compound, space group, functional, result
C6H12O14P2Zn, P-1, r²SCAN+rVV10, electron density-of-states effective mass 7.1 mₑ; effective density of states in the conduction band at 300 K 4.7e+20 cm⁻³; spacing of the two lowest CBs 0.29 eV; hole effective mass 9.9 mₑ; mdh* 7.6 mₑ; effective density of states for holes at T = 300 K 5.3e+20 cm⁻³
tetragonal Cs2PoI4, I4/mmm, r²SCAN+rVV10, electron density-of-states effective mass 2.5 mₑ; effective density of states in the conduction band at 300 K 1e+20 cm⁻³; spacing of the two lowest CBs 0.73 eV; hole effective mass 6.1 mₑ; mdh* 8.5 mₑ; effective density of states for holes at T = 300 K 6.3e+20 cm⁻³
monoclinic Rb2ZrBr4F2, C2/m, r²SCAN+rVV10, electron density-of-states effective mass 4.0 mₑ; effective density of states in the conduction band at 300 K 2e+20 cm⁻³; spacing of the two lowest CBs 0.93 eV; hole effective mass 1.4 mₑ; mdh* 1.9 mₑ; effective density of states for holes at T = 300 K 6.6e+19 cm⁻³
C11H8BrNO3, P-1, r²SCAN+rVV10, electron density-of-states effective mass 8.5 mₑ; effective density of states in the conduction band at 300 K 6.2e+20 cm⁻³; spacing of the two lowest CBs 0.11 eV; mdh* 18 mₑ; effective density of states for holes at T = 300 K 1.9e+21 cm⁻³; splitting of the top two valence bands 0.11 eV
monoclinic AgCd2PaO6, C2/m, DFT-r2SCAN, electron density-of-states effective mass 11 mₑ; effective density of states in the conduction band at 300 K 9.7e+20 cm⁻³; spacing of the two lowest CBs 1.65 eV; hole effective mass 2.6 mₑ; mdh* 5.9 mₑ; effective density of states for holes at T = 300 K 3.6e+20 cm⁻³
orthorhombic scandium(III) telluride, Fddd, r²SCAN+rVV10, electron density-of-states effective mass 1.1 mₑ; effective density of states in the conduction band at 300 K 2.7e+19 cm⁻³; spacing of the two lowest CBs 0.00 eV; hole effective mass 0.32 mₑ; mdh* 0.54 mₑ; effective density of states for holes at T = 300 K 1e+19 cm⁻³
tetragonal KGaZrCl6, P42nm, r²SCAN+rVV10, electron density-of-states effective mass 13 mₑ; effective density of states in the conduction band at 300 K 1.2e+21 cm⁻³; spacing of the two lowest CBs 0.00 eV; hole effective mass 3.0 mₑ; mdh* 7.5 mₑ; effective density of states for holes at T = 300 K 5.1e+20 cm⁻³
trigonal CoTaTe2, P3m1, r²SCAN+rVV10, electron density-of-states effective mass 3.9 mₑ; effective density of states in the conduction band at 300 K 1.9e+20 cm⁻³; spacing of the two lowest CBs 1.16 eV; hole effective mass 1.3 mₑ; mdh* 2.6 mₑ; effective density of states for holes at T = 300 K 1e+20 cm⁻³
monoclinic Sr2CaMoO6, C2/m, DFT-r2SCAN, electron density-of-states effective mass 1.5 mₑ; effective density of states in the conduction band at 300 K 4.5e+19 cm⁻³; spacing of the two lowest CBs 0.60 eV; hole effective mass 3.7 mₑ; mdh* 5.0 mₑ; effective density of states for holes at T = 300 K 2.8e+20 cm⁻³
AsN2H6, P-1, r²SCAN+rVV10, electron density-of-states effective mass 1.9 mₑ; effective density of states in the conduction band at 300 K 6.8e+19 cm⁻³; spacing of the two lowest CBs 2.98 eV; hole effective mass 0.27 mₑ; mdh* 3.1 mₑ; effective density of states for holes at T = 300 K 1.4e+20 cm⁻³
triclinic C14H10ClN3O3S, P-1, r²SCAN+rVV10, electron density-of-states effective mass 6.9 mₑ; effective density of states in the conduction band at 300 K 4.5e+20 cm⁻³; spacing of the two lowest CBs 0.16 eV; mdh* 15 mₑ; effective density of states for holes at T = 300 K 1.5e+21 cm⁻³; splitting of the top two valence bands 0.04 eV
monoclinic Hg3SbI3, Pm, r²SCAN+rVV10, electron density-of-states effective mass 0.19 mₑ; effective density of states in the conduction band at 300 K 2.1e+18 cm⁻³; spacing of the two lowest CBs 0.73 eV; hole effective mass 0.20 mₑ; mdh* 0.60 mₑ; effective density of states for holes at T = 300 K 1.2e+19 cm⁻³
Mn2FeWO6, P1, r²SCAN+U, electron density-of-states effective mass 5.0 mₑ; effective density of states in the conduction band at 300 K 2.8e+20 cm⁻³; energy of the next same-spin conduction band above the lowest conduction band 0.08 eV; hole effective mass 34 mₑ; mdh* 19 mₑ; effective density of states for holes at T = 300 K 2.1e+21 cm⁻³
BaY2NiO5, Immm, r²SCAN+U, electron density-of-states effective mass 0.79 mₑ; effective density of states in the conduction band at 300 K 1.8e+19 cm⁻³; energy of the next same-spin conduction band above the lowest conduction band 0.72 eV; hole effective mass 1.6 mₑ; mdh* 2.5 mₑ; effective density of states for holes at T = 300 K 1e+20 cm⁻³
tetragonal Zr2FePdBi2, I-42d, DFT-r2SCAN, electron density-of-states effective mass 1.5 mₑ; effective density of states in the conduction band at 300 K 4.7e+19 cm⁻³; spacing of the two lowest CBs 0.00 eV; hole effective mass 1.8 mₑ; mdh* 5.8 mₑ; effective density of states for holes at T = 300 K 3.5e+20 cm⁻³
NaTlI2, R-3m, r²SCAN+rVV10, electron density-of-states effective mass 1.2 mₑ; effective density of states in the conduction band at 300 K 3.3e+19 cm⁻³; spacing of the two lowest CBs 1.34 eV; hole effective mass 0.65 mₑ; mdh* 0.73 mₑ; effective density of states for holes at T = 300 K 1.6e+19 cm⁻³
Ca3Be6(B3O10)(BO3)2F, P63/m, DFT-r2SCAN, electron density-of-states effective mass 5.6 mₑ; effective density of states in the conduction band at 300 K 3.3e+20 cm⁻³; spacing of the two lowest CBs 0.00 eV; hole effective mass 3.3 mₑ; mdh* 6.1 mₑ; effective density of states for holes at T = 300 K 3.8e+20 cm⁻³
monoclinic Na2SrCeTe4, P2/m, r²SCAN+rVV10, electron density-of-states effective mass 30 mₑ; effective density of states in the conduction band at 300 K 4.1e+21 cm⁻³; spacing of the two lowest CBs 0.00 eV; hole effective mass 1.6 mₑ; mdh* 4.2 mₑ; effective density of states for holes at T = 300 K 2.1e+20 cm⁻³
Ba3SnNb2O9, P-3m1, DFT-r2SCAN, electron density-of-states effective mass 3.7 mₑ; effective density of states in the conduction band at 300 K 1.8e+20 cm⁻³; spacing of the two lowest CBs 0.00 eV; hole effective mass 0.59 mₑ; mdh* 0.55 mₑ; effective density of states for holes at T = 300 K 1e+19 cm⁻³
triclinic C12H6F2N2O2, P-1, r²SCAN+rVV10, electron density-of-states effective mass 3.2 mₑ; effective density of states in the conduction band at 300 K 1.4e+20 cm⁻³; spacing of the two lowest CBs 0.13 eV; hole effective mass 4.1 mₑ; mdh* 6.4 mₑ; effective density of states for holes at T = 300 K 4.1e+20 cm⁻³
monoclinic SrAgP2O7, P21/c, DFT-r2SCAN, electron density-of-states effective mass 18 mₑ; effective density of states in the conduction band at 300 K 1.9e+21 cm⁻³; energy of the next same-spin conduction band above the lowest conduction band 0.02 eV; hole effective mass 29 mₑ; mdh* 12 mₑ; effective density of states for holes at T = 300 K 1e+21 cm⁻³
Ba2Zn(BO3)2, C2/m, DFT-r2SCAN, electron density-of-states effective mass 0.51 mₑ; effective density of states in the conduction band at 300 K 9.3e+18 cm⁻³; spacing of the two lowest CBs 0.91 eV; hole effective mass 1.6 mₑ; mdh* 2.1 mₑ; effective density of states for holes at T = 300 K 7.7e+19 cm⁻³
orthorhombic Y2ZrS5, Pnma, DFT-r2SCAN, electron density-of-states effective mass 0.89 mₑ; effective density of states in the conduction band at 300 K 2.1e+19 cm⁻³; spacing of the two lowest CBs 0.28 eV; hole effective mass 0.73 mₑ; mdh* 0.69 mₑ; effective density of states for holes at T = 300 K 1.4e+19 cm⁻³
Li3SmTb2Te6, C2/m, r²SCAN+rVV10, electron density-of-states effective mass 1.0 mₑ; effective density of states in the conduction band at 300 K 2.6e+19 cm⁻³; spacing of the two lowest CBs 0.50 eV; hole effective mass 0.55 mₑ; mdh* 1.3 mₑ; effective density of states for holes at T = 300 K 3.7e+19 cm⁻³
monoclinic Sr2SnSe3, C2/c, r²SCAN+rVV10, electron density-of-states effective mass 1.1 mₑ; effective density of states in the conduction band at 300 K 2.9e+19 cm⁻³; spacing of the two lowest CBs 0.09 eV; hole effective mass 0.55 mₑ; mdh* 3.5 mₑ; effective density of states for holes at T = 300 K 1.7e+20 cm⁻³
trigonal SmYGeBr2, P3m1, r²SCAN+rVV10, electron density-of-states effective mass 1.1 mₑ; effective density of states in the conduction band at 300 K 2.7e+19 cm⁻³; spacing of the two lowest CBs 2.41 eV; hole effective mass 1.1 mₑ; mdh* 2.4 mₑ; effective density of states for holes at T = 300 K 9.6e+19 cm⁻³
monoclinic Ba3SrN2F2, Cm, DFT-r2SCAN, electron density-of-states effective mass 0.92 mₑ; effective density of states in the conduction band at 300 K 2.2e+19 cm⁻³; spacing of the two lowest CBs 0.76 eV; hole effective mass 9.3 mₑ; mdh* 19 mₑ; effective density of states for holes at T = 300 K 2.1e+21 cm⁻³
orthorhombic CdSb2, Pna21, r²SCAN+rVV10, electron density-of-states effective mass 0.26 mₑ; effective density of states in the conduction band at 300 K 3.4e+18 cm⁻³; spacing of the two lowest CBs 0.00 eV; hole effective mass 0.51 mₑ; mdh* 0.95 mₑ; effective density of states for holes at T = 300 K 2.3e+19 cm⁻³
monoclinic SnTc(PO4)2, C2/m, DFT-r2SCAN, electron density-of-states effective mass 4.2 mₑ; effective density of states in the conduction band at 300 K 2.2e+20 cm⁻³; energy of the next same-spin conduction band above the lowest conduction band 0.23 eV; hole effective mass 5.3 mₑ; mdh* 5.7 mₑ; effective density of states for holes at T = 300 K 3.4e+20 cm⁻³
monoclinic Ba2PbIrO6, C2/m, DFT-r2SCAN, electron density-of-states effective mass 0.85 mₑ; effective density of states in the conduction band at 300 K 2e+19 cm⁻³; energy of the next same-spin conduction band above the lowest conduction band 0.15 eV; hole effective mass 0.43 mₑ; mdh* 0.58 mₑ; effective density of states for holes at T = 300 K 1.1e+19 cm⁻³
monoclinic CsRbMgBr4, P21/m, r²SCAN+rVV10, electron density-of-states effective mass 0.36 mₑ; effective density of states in the conduction band at 300 K 5.4e+18 cm⁻³; spacing of the two lowest CBs 1.53 eV; hole effective mass 1.6 mₑ; mdh* 6.8 mₑ; effective density of states for holes at T = 300 K 4.4e+20 cm⁻³
triclinic C12H24Cl2CuMn2N4O8, P-1, r²SCAN+rVV10, electron density-of-states effective mass 9.8 mₑ; effective density of states in the conduction band at 300 K 7.7e+20 cm⁻³; energy of the next same-spin conduction band above the lowest conduction band 1.74 eV; energy distance to the bottom of the conduction band of opposite spin 1.79 eV; hole effective mass 28 mₑ; mdh* 15 mₑ